Calculated properties

Within PBEsol, In2Pd4Mg3 in P-3m1, #164 is found to have an electronic DOS in a window of about ±0.4 eV centered on the Fermi energy of 0.373 states/eV per atom. Mg8SbAs3N2 in Amm2, #38 was studied in r2SCAN+D4, where its electronic DOS in a window of about ±0.4 eV centered on the Fermi energy equals 0.430 states/eV per atom. Within LDA, a neutral Ni vacancy (5-fold site) in YNi3Si3 in I4/mmm (28-atom cell) is found to have an electronic DOS in a window of about ±0.4 eV centered on the Fermi energy of 0.429 states/eV per atom. Within HSE06, Sn3PtBa in Fmm2, #42 is found to have an electronic DOS in a window of about ±0.4 eV centered on the Fermi energy of 0.323 states/eV per atom.